coherent Si0.5Ge0.5/Si(001) heterostructure with Si0.5Ge0.5 strained to the substrate, Ge atom (bonded to 2 Si at 2.38 to 2.39 Å and 2 Ge at 2.42 to 2.44 Å; 3.8 Å from the defect's centre; 2.1 Å into the Si0.5Ge0.5 from the interface) at a Ge vacancy (charge 0; 4.9 Å into the Si0.5Ge0.5 from the interface) in a stack
functional: PBEsol ΔSCF on HSE06 geometries
remark: atoms' shifts narrowly missed their lab check; one small model of the interface
XPS binding-energy shift of Ge 2p from the same atom's defect-free value: -0.10 eV
initial-state term of ΔEB(Ge 2p) relative to the same atom in the defect-free model: -0.04 eV
contribution of final-state screening to the germanium 2p XPS shift compared with the same atom without the defect: -0.06 eV